Computed values

MgPtPb (F-43m) | r²SCAN+rVV10, for the best-conducting or the mean polarisation | lowest plasmon excitation energy (polarization-averaged or polarized along the best-conducting direction) 2.64 eV
Rb$_{2}$PtS$_{2}$ (Immm) | HSE06, on the structure from r²SCAN+rVV10, of the electrons alone | index of refraction calculated with HSE06 2.182 | optical birefringence from the HSE06 hybrid functional 0.723
LiGe2As3 (Cc), temperature: 300, grain: 50 | r2SCAN | lattice contribution to the thermal conductivity at room temperature, maximized over direction (Boltzmann equation, r2SCAN functional) 9.96 W/mK | average lattice thermal conductivity κ$_{L}$ at room temperature without isotope scattering (Boltzmann transport equation, r2SCAN) 8.95 W/mK | r2SCAN BTE 4ph share of heat-carrying phonon scattering at room temperature 10 % | mean free path above which phonons carry half of the heat at room temperature (Boltzmann transport, r²SCAN) 137.7 nm | lattice contribution to the thermal conductivity along a at room temperature (Boltzmann transport, r2SCAN functional) 9.53 W/mK | lattice thermal conductivity along the b axis at room temperature (BTE, r2SCAN) 7.84 W/mK
LiAl$_{2}$SbSe$_{2}$ (I$\bar{4}$m2) | r²SCAN+rVV10 | electron effective mass m* 0.26 m_0
TlZnMoO4(OH) (C2/m) | r²SCAN+rVV10 | enthalpy of formation -1.6 eV/atom
RbInO$_{2}$ (R$\bar{3}$m) | r²SCAN+rVV10 | enthalpy of formation -1.8 eV/atom
TlSnS (P$\bar{3}$m1) | r²SCAN+rVV10 | calculated band gap 0.1 eV
PbZrCl$_{2}$ (P$\bar{3}$m1) | r²SCAN+rVV10 | enthalpy of formation -1.5 eV/atom